{"formula": "reactant complex of the gas-phase ligand exchange Pt(CH3)3Cp + AlCl3 → Pt(CH3)3Cl + AlCpCl2", "case": "2S+1 = 1", "xc": "PBE0-D3(BJ)//ωB97X-D3(BJ)", "remark": "not checked against measurements", "relative enthalpy ΔH at 298 K (isolated reactants taken as zero) [kJ/mol]": -71.8}
{"formula": "gaseous Zr(NMe2)3(OSiH3)", "case": "name: tris(dimethylamido)(siloxo)zirconium", "xc": "r2SCAN-D4//ωB97X-D3(BJ)", "remark": "not checked against measurements; the ion is at best metastable", "EA_adiab [eV]": -0.22, "vertical photodetachment energy of the anion [eV]": 0.75}